First-principles data

Q: What does r2SCAN meta-GGA give for a neutral zinc monovacancy (V_Zn) (site 2 of 2) in GaZn3Ag12 in P4/mmm, no. 123 (32-atom supercell)?
A: The mean outward NN displacement Δr around the defect is -0.019 Å and the maximum host-atom displacement is 0.076 Å.

Task: estimate the r2SCAN meta-GGA result for a neutral rubidium monovacancy (V_Rb) in Rb2GeCl4Br2 in I4/mmm, no. 139 (36-atom supercell).
Answer: mean outward NN displacement Δr around the defect 0.045 Å and maximum host-atom displacement 0.099 Å

Task: estimate the r2SCAN meta-GGA result for a neutral magnesium monovacancy (V_Mg) (11-fold site) in Sn2Mg5 in C2/c, no. 15 (28-atom supercell).
Answer: mean outward NN displacement Δr around the defect -0.030 Å and maximum host-atom displacement 0.137 Å

Q: What does r2SCAN meta-GGA give for a neutral lanthanum monovacancy (V_La) (site 1 of 2) in cubic lanthanum oxide in Ia-3, no. 206 (40-atom supercell)?
A: The mean outward NN displacement Δr around the defect is 0.475 Å and the maximum host-atom displacement is 0.766 Å.

Task: estimate the DFT (PBEsol) result for a neutral yttrium monovacancy (V_Y) (next to 12 Co and 4 Y) in Co8Y3Mg in R3m, no. 160 (36-atom supercell).
Answer: mean outward NN displacement Δr around the defect -0.033 Å and maximum host-atom displacement 0.549 Å

Task: estimate the r2SCAN meta-GGA result for a neutral tantalum monovacancy (v_Ta) in TaVCSi in P-3m1, no. 164 (32-atom supercell).
Answer: mean outward NN displacement Δr around the defect -0.007 Å and maximum host-atom displacement 0.147 Å

Q: What does r2SCAN meta-GGA give for a neutral N vacancy (next to 4 Hf and 2 Ti) in HfZrTi2N4 in P4/mmm (32-atom cell)?
A: The mean outward NN displacement Δr around the defect is 0.017 Å and the maximum host-atom displacement is 0.056 Å.

Task: estimate the r2SCAN meta-GGA result for neutral gold on the copper site (Au_Cu) (next to 1 Al, 8 Au and 5 Cu) in AlCu4Au5 in P4/mmm, no. 123 (40-atom supercell).
Answer: mean outward NN displacement Δr around the defect 0.056 Å and maximum host-atom displacement 0.216 Å

Task: estimate the r2SCAN meta-GGA result for a neutral oxygen monovacancy (V_O) in InSc3O in Pm-3m, no. 221 (35-atom supercell).
Answer: mean outward NN displacement Δr around the defect 0.010 Å and maximum host-atom displacement 0.029 Å

Q: What does r2SCAN meta-GGA give for a neutral Ag-on-Cu antisite (next to 2 Ag, 6 Cu and 4 Pd) in Pd2AgCu5 in I4/mmm (32-atom cell)?
A: The mean outward NN displacement Δr around the defect is 0.050 Å and the maximum host-atom displacement is 0.072 Å.

Q: What does r2SCAN meta-GGA give for a neutral strontium monovacancy (V_Sr) in Ga4Rh2IrSr in R-3m, no. 166 (32-atom supercell)?
A: The mean outward NN displacement Δr around the defect is -0.106 Å and the maximum host-atom displacement is 0.128 Å.

Task: estimate the r2SCAN meta-GGA result for neutral indium on the silver site (In_Ag) (11-fold site) in In3Ag3Ni4 in P-3m1, no. 164 (30-atom supercell).
Answer: mean outward NN displacement Δr around the defect 0.025 Å and maximum host-atom displacement 0.101 Å

Q: What does r2SCAN meta-GGA give for a neutral As vacancy (4-fold site) in Al3B3P4As2 in Cm (48-atom cell)?
A: The mean outward NN displacement Δr around the defect is -0.170 Å and the maximum host-atom displacement is 0.387 Å.

Task: estimate the r2SCAN meta-GGA result for a neutral silver monovacancy (V_Ag) (10-fold site) in Sn2ZnAg6 in Immm, no. 71 (27-atom supercell).
Answer: mean outward NN displacement Δr around the defect -0.045 Å and maximum host-atom displacement 0.111 Å

Q: What does r2SCAN meta-GGA give for neutral indium on the antimony site (In_Sb) (site 3 of 7) in Ga6InSb7 in R3m, no. 160 (42-atom supercell)?
A: The mean outward NN displacement Δr around the defect is -0.040 Å and the maximum host-atom displacement is 0.069 Å.

Task: estimate the r2SCAN meta-GGA result for a neutral zinc monovacancy (V_Zn) (site 1 of 3) in Zn3Cd4Se2Te5 in R3m, no. 160 (42-atom supercell).
Answer: mean outward NN displacement Δr around the defect -0.111 Å and maximum host-atom displacement 0.275 Å

Q: What does r2SCAN+D3(BJ) give for a neutral molybdenum monovacancy (v_Mo) (site 1 of 2) in TaMo2VS8 in Pmm2, no. 25 (24-atom supercell)?
A: The mean outward NN displacement Δr around the defect is -0.080 Å and the maximum host-atom displacement is 0.520 Å.

Task: estimate the r2SCAN meta-GGA result for a neutral titanium monovacancy (V_Ti) in PdTi2Si2 in P4/mbm, no. 127 (30-atom supercell).
Answer: mean outward NN displacement Δr around the defect -0.024 Å and maximum host-atom displacement 0.159 Å

Task: estimate the DFT (PBEsol) result for a neutral arsenic monovacancy (V_As) (site 2 of 2) in In5N2As2Sb in Cm, no. 8 (30-atom supercell).
Answer: mean outward NN displacement Δr around the defect -0.422 Å and maximum host-atom displacement 0.826 Å

Q: What does r2SCAN meta-GGA give for a neutral sulfur monovacancy (V_S) (3-fold site) in Zr5S8 in R-3m, no. 166 (26-atom supercell)?
A: The mean outward NN displacement Δr around the defect is 0.000 Å and the maximum host-atom displacement is 0.041 Å.

Q: What does r2SCAN meta-GGA give for a neutral Ga vacancy (4-fold site) in Ca2ZnGa3Al4 in P-4m2 (30-atom cell)?
A: The mean outward NN displacement Δr around the defect is -0.586 Å and the maximum host-atom displacement is 0.592 Å.

Q: What does r2SCAN meta-GGA give for a neutral scandium monovacancy (V_Sc) (8-fold site) in ZnPt2IrSc4 in R-3m, no. 166 (32-atom supercell)?
A: The mean outward NN displacement Δr around the defect is -0.416 Å and the maximum host-atom displacement is 1.130 Å.

Task: estimate the r2SCAN meta-GGA result for neutral calcium on the magnesium site (Ca_Mg) (site 2 of 3) in Mg5CaSe6 in C2/m, no. 12 (36-atom supercell).
Answer: mean outward NN displacement Δr around the defect 0.098 Å and maximum host-atom displacement 0.106 Å

Task: estimate the r2SCAN meta-GGA result for a neutral lead monovacancy (V_Pb) (site 2 of 3) in SnPb5Te6 in P2/m, no. 10 (24-atom supercell).
Answer: mean outward NN displacement Δr around the defect -0.019 Å and maximum host-atom displacement 0.198 Å

Task: estimate the r2SCAN meta-GGA result for a neutral astatine monovacancy (V_At) in silver astatide (AgAt) in F-43m, no. 216 (32-atom supercell).
Answer: mean outward NN displacement Δr around the defect 2.730 Å and maximum host-atom displacement 2.730 Å

Q: What does r2SCAN meta-GGA give for a neutral thallium monovacancy (V_Tl) (5-fold site) in Tl3Fr2I5 in C2/m, no. 12 (30-atom supercell)?
A: The mean outward NN displacement Δr around the defect is 0.083 Å and the maximum host-atom displacement is 0.277 Å.

Task: estimate the r2SCAN meta-GGA result for a neutral Si-on-P antisite in Hf6Si2P in P31m (54-atom cell).
Answer: mean outward NN displacement Δr around the defect 0.015 Å and maximum host-atom displacement 0.028 Å

Task: estimate the r2SCAN meta-GGA result for a neutral indium monovacancy (V_In) in InSc2MgN in P4/mmm, no. 123 (30-atom supercell).
Answer: mean outward NN displacement Δr around the defect 0.043 Å and maximum host-atom displacement 0.057 Å

Q: What does r2SCAN meta-GGA give for a neutral yttrium monovacancy (V_Y) in YB in R-3m, no. 166 (28-atom supercell)?
A: The mean outward NN displacement Δr around the defect is 0.025 Å and the maximum host-atom displacement is 0.071 Å.

Q: What does r2SCAN meta-GGA give for neutral hafnium on the platinum site (Hf_Pt) (site 1 of 5) in Pt14HfMg in P4/mmm, no. 123 (32-atom supercell)?
A: The mean outward NN displacement Δr around the defect is -0.008 Å and the maximum host-atom displacement is 0.015 Å.

Task: estimate the DFT (PBEsol) result for a neutral arsenic monovacancy (V_As) (site 2 of 5) in GaIn6As5Sb2 in Cm, no. 8 (42-atom supercell).
Answer: mean outward NN displacement Δr around the defect -0.395 Å and maximum host-atom displacement 0.712 Å

Q: What does r2SCAN meta-GGA give for a neutral Ca-on-Bi antisite (site 1 of 2) in Ca3BiO6 in R-3 (40-atom cell)?
A: The mean outward NN displacement Δr around the defect is 0.161 Å and the maximum host-atom displacement is 0.218 Å.